DFT results

Calculations on the Ta_Mo-O_i pair in Mo (Im3̄m, cubic) (separated by 2.12 Å, 2 host atoms adjacent to both, 3 Mo around O, 108-site supercell) with PBEsol on rescaled r2SCAN geometries (remark: not checked against measurements) yield a binding energy of the complex (positive if association is favoured) of 0.277 eV.

With r²SCAN, we obtain for a pair of substitutional In and Ni atoms on the Ag sublattice of Ag (Fm3̄m, cubic) (cell with 108 lattice sites, actual separation 4.12 Å, nominal site separation 4.11 Å, 4 mutual host neighbours) (remark: this method missed its lab check on indium's pairs in Cu and Ag; may not be converged with the k-mesh) a binding energy of the complex (positive if association is favoured) of -0.029 eV.

Calculations on single Br atom on free-standing 1H-MoS₂ (monolayer), O_S substitutional defect on the upper face with rev-vdW-DF2 on r2SCAN+rVV10 geometries (remark: barely checked against measurements) yield an E_ads at the preferred site (vs. isolated atom, > 0 if bound) of 0.83 eV, an adsorption energy vs ½ Br₂ at the lowest-energy site of 0.41 eV and an energy relative to an adatom on the pristine sheet, at its deepest site of 0.00 eV.

With RPBE on rescaled r2SCAN geometries, we obtain for the Cu_Ru-N_i pair in AlRu (Pm3̄m, cubic) (CsCl-type structure, 108-site supercell, separation 3.72 Å, 1 shared host neighbour, N with 2 Al and 4 Ru neighbours) (remark: not checked against measurements) a binding energy of the complex (positive if association is favoured) of -0.101 eV.

Calculations on the interstitial-interstitial C–H complex in Ru (P6₃/mmc, hexagonal) (96-site supercell, pair separation 3.49 Å, 1 common host neighbor, C coordinated by 6 Ru and H by 6 Ru) with RPBE on rescaled r2SCAN geometries (remark: not checked against measurements) yield a binding energy of the complex (positive if association is favoured) of -0.030 eV.

With PBEsol on rescaled r2SCAN geometries, we obtain for a pair of substitutional Al and Co atoms on the Cu sublattice of Cu (Fm3̄m, cubic) (108 atoms in the defect-free supercell) (remark: the same calculation in r2SCAN missed its lab check on indium's pairs in Cu and Ag) an E_bind for the most energetically favourable geometry found (positive if bound) of 0.142 eV.

With RPBE on r2SCAN+rVV10 geometries, we obtain for Ga adatom on a free-standing InSe monolayer containing a single top-layer Se vacancy (remark: the same calculation in r2SCAN+rVV10 missed its lab check; a lower state that displaces an atom of the sheet isn't counted) an E_bind at the most favourable binding site, free-atom reference, positive when bound of 1.05 eV and an energy at the most stable site relative to an adatom on the pristine sheet of -0.27 eV.

With RPBE on r2SCAN+rVV10 geometries, we obtain for a single Cd adatom on freestanding monolayer graphene with a divacancy edged by 4 alternating N and O dopants (remark: the same calculation in r2SCAN+rVV10 missed its lab check; may not be converged) an E_bind at the most favourable binding site, free-atom reference, positive when bound of -0.98 eV, a transition-state energy for penetration relative to the free atom of 2.52 eV, an energy at the most stable site relative to an adatom on the pristine sheet of 0.87 eV and an energy of the penetration transition state referenced to the adatom on the pristine sheet of 2.40 eV.

With r2SCAN+rVV10, we obtain for one Sc atom on free-standing monolayer InSe with one Se vacancy in the upper face (remark: this method missed its lab check; a lower state that displaces an atom of the sheet isn't counted) an E_bind at the most favourable binding site, free-atom reference, positive when bound of 3.73 eV, a most favorable site energy measured from bulk scandium of 0.46 eV and an energy at the most stable site relative to an adatom on the pristine sheet of -0.55 eV.

With r²SCAN, we obtain for the interstitial-interstitial O–S complex in Al₂Cu (I4/mcm, tetragonal) (structure: θ phase, supercell size: 96 sites) (remark: not checked against measurements; the lone S has another site of nearly the same energy; may not be converged with the k-mesh) an E_bind for the most energetically favourable geometry found (positive if bound) of 0.013 eV.

Calculations on one O atom on free-standing monolayer 1H-WSe2 with one Se vacancy in the upper face with r2SCAN+rVV10 (remark: barely checked against measurements; a lower site may be missing) yield an E_ads at the preferred site (vs. isolated atom, > 0 if bound) of 7.40 eV, an adsorption energy vs ½ O₂ at the lowest-energy site of -4.60 eV and an energy relative to an adatom on the pristine sheet, at its deepest site of -5.03 eV.

With RPBE on r2SCAN+rVV10 geometries, we obtain for one Na atom adsorbed on 6% biaxially tensile-strained free-standing pristine monolayer 1H-WSe₂ (remark: the same calculation in r2SCAN+rVV10 missed its lab check) an E_bind at the most favourable binding site, free-atom reference, positive when bound of 1.02 eV and a transition-state energy for penetration relative to the free atom of 2.21 eV.

With rev-vdW-DF2 on r2SCAN+rVV10 geometries, we obtain for single cesium atom on free-standing monolayer 1H-MoS₂ with O in place of both S atoms of one column (remark: the same calculation in r2SCAN+rVV10 missed its lab check) an E_bind at the most favourable binding site, free-atom reference, positive when bound of 2.31 eV, a transition-state energy for penetration relative to the free atom of 9.91 eV, an energy at the most stable site relative to an adatom on the pristine sheet of -0.47 eV and an energy of the penetration transition state referenced to the adatom on the pristine sheet of 11.75 eV.

Calculations on one tin atom on free-standing monolayer 1H-MoSe₂ with oxygen in place of one selenium of the upper face with r2SCAN+rVV10 (remark: this method missed its lab check) yield an E_bind at the most favourable binding site, free-atom reference, positive when bound of 1.45 eV, a transition-state energy for penetration relative to the free atom of 2.92 eV, a most favorable site energy measured from bulk tin of 1.94 eV, an E_TS for penetration vs. bulk Sn of 6.31 eV, an energy at the most stable site relative to an adatom on the pristine sheet of -0.33 eV and an energy of the penetration transition state referenced to the adatom on the pristine sheet of 4.04 eV.

With PBEsol on rescaled r2SCAN geometries, we obtain for the complex of two manganese atoms replacing two rhodium atoms in Rh (Fm3̄m, cubic) (supercell size 108 sites, actual separation 2.71 Å, lattice-site separation 2.69 Å, 4 shared neighboring host atoms, ↑↓ spin configuration) (remark: the same calculation in r2SCAN missed its lab check on indium's pairs in Cu and Ag) a binding energy of the complex (positive if association is favoured) of -0.019 eV.

With rev-vdW-DF2 on r2SCAN+rVV10 geometries, we obtain for single hafnium atom on free-standing monolayer 1H-MoS₂ with O in place of both S atoms of one column (remark: the same calculation in r2SCAN+rVV10 missed its lab check; the atom pulls one of the sheet's from its place) an E_bind at the most favourable binding site, free-atom reference, positive when bound of 5.11 eV, a transition-state energy for penetration relative to the free atom of -1.80 eV, an energy at the most stable site relative to an adatom on the pristine sheet of -2.50 eV and an energy of the penetration transition state referenced to the adatom on the pristine sheet of 0.81 eV.